First-principles data

compound & space group & method & result \\
\hline
BaCd₂Ge₂Li₂ & R-3m & r2SCAN & electric field gradient V_zz at Li -0.05 ×10²¹ V/m²; quadrupole asymmetry parameter for lithium 0.00; magnitude of the Li quadrupole coupling constant 0.048 MHz; highest Li NQR frequency 0.024 MHz; electric field gradient V_zz at Ba -0.97 ×10²¹ V/m²; quadrupole asymmetry parameter for barium 0.00 \\
CuY₂ & I4/mmm & r2SCAN & atomic volume 25.4 Å3/atom \\
ε-tantalum nitride & P-62m & r2SCAN & average Bader charge of Ta 1.73 e; average Bader charge of N -1.73 e \\
I₈Mg₃Mn & R-3m & r2SCAN+U+rVV10 & mean Bader atomic volume of magnesium 6.5 Å^3; mean Bader atomic volume of manganese 13.6 Å^3; mean Bader atomic volume of iodine 47.1 Å^3 \\
AsPZr & P4/nmm & r2SCAN & electric field gradient V_zz at Zr 0.55 ×10²¹ V/m²; quadrupole asymmetry parameter for zirconium 0.00; magnitude of the Zr quadrupole coupling constant 2.35 MHz; highest Zr NQR frequency 0.706 MHz; electric field gradient V_zz at As 5.21 ×10²¹ V/m²; quadrupole asymmetry parameter for arsenic 0.00 \\
Cl₁₀CuW₂ & P-1 & r2SCAN+U+rVV10 & calculated minimum direct band gap 0.29 eV; calculated SOC-corrected band gap 0.26 eV \\
Cs3CoO3 & Cmcm & HSE06 & calculated minimum direct band gap 3.53 eV \\
O₃PY₃ & C2/m & r2SCAN & stiffness coefficient c44 28.7 GPa; stiffness coefficient c55 49.3 GPa; stiffness coefficient c66 28.9 GPa; stiffness coefficient c15 -15.1 GPa; stiffness coefficient c25 7.0 GPa; stiffness coefficient c35 26.8 GPa \\
Ga₂IrTi₃ & P4/mmm & r2SCAN & net μ_spin (SOC) 0.38 μB per formula unit \\
RbCuO2 & Cmcm & r2SCAN & mean Bader atomic volume of rubidium 27.1 Å^3; mean Bader atomic volume of copper 13.0 Å^3; mean Bader atomic volume of oxygen 16.4 Å^3 \\
GeTe₂Y₃ & Immm & r2SCAN+rVV10 & Y–Ge nearest-neighbor distance 2.86 angstrom; Y–Te nearest-neighbor distance 3.04 angstrom \\
Mn6FeIr & P4/mmm & r2SCAN & 3d-projected local density of states at the Fermi level per eV per manganese atom 0.36; 3d-projected local density of states at the Fermi level per eV per iron atom 0.40; 5d-projected local density of states at the Fermi level per eV per iridium atom 0.20 \\
Ce₂Cl₂Ge & P-3m1 & r2SCAN+rVV10 & electron DOS effective mass 0.67 m0; effective conduction band density of states (300 K) 1.4e+19 cm⁻³; gap to the next-higher conduction band in the same spin channel 0.64 eV; ΔE from CBM to opposite-spin CBM 0.22 eV; m_h 37 m0; valence-band density-of-states effective mass 30 m0 \\
CaLa₄Mg₂ & R-3m & r2SCAN & compression modulus 28 GPa \\
FrZnSbTe3 & Cmcm & r2SCAN+rVV10 & solar absorptivity of the opaque material 60 %; fraction of daylight transmitted by a 10-nm-thick film 35 %; hyperbolic bandwidth 0.00 eV; ⟨ε_2^inter⟩ (800–2500 nm) 7.8 \\
Ir₂LaNiSc₂Sn₃ & Amm2 & r2SCAN & volume-normalised absorption cross-section of a small spherical particle in water over 400–700 nm 12 μm²/μm³; volume-normalised absorption cross-section of a small spherical particle in water over 700–1350 nm 4.5 μm²/μm³ \\
CaLa2Ga2 & P4/mbm & r2SCAN & magnetisation μ_0M 0.084 T; spin polarization P at the Fermi energy -9 % \\
La3ScAl8 & P3m1 & r2SCAN & 450 nm reflectance 64 %; 550 nm reflectance 62 %; 633 nm reflectance 62 %; 650 nm reflectance 61 % \\
Ti4NiInN2 & P-6m2 & r2SCAN & 450 nm reflectance 53 %; 550 nm reflectance 53 %; 633 nm reflectance 52 %; 650 nm reflectance 53 % \\
NiCoPuO6 & P-31c & r2SCAN+U & CBM effective mass 10.00 m0 \\
AuCo₂Ti₂ & P4/mbm & r2SCAN & Ti–Co nearest-neighbor distance 2.46 angstrom; Co–Au nearest-neighbor distance 2.68 angstrom \\
Ag8GeTe6 & Pmn21 & r2SCAN+rVV10 & Ge–Te nearest-neighbor distance 2.55 angstrom; Ag–Te nearest-neighbor distance 2.72 angstrom \\
AcRhRuO6 & P312 & r2SCAN & Fermi-level DOS including spin-orbit effects 0.15 per eV per atom \\
CrFePt₁₄ & P4/mmm & r2SCAN & magnitude of m_s(Cr) with SOC 3.01 Bohr magnetons; magnitude of m_s(Fe) with SOC 3.55 Bohr magnetons \\